{"compound": "Cs3NaRe6(CN)6S8", "space_group": "Pmna, orthorhombic", "method": "r2SCAN meta-GGA", "hole eff. mass (b direction) [m0]": 17, "hole effective mass along [001] [m0]": 33, "hole mass along the a-axis [m0]": 37}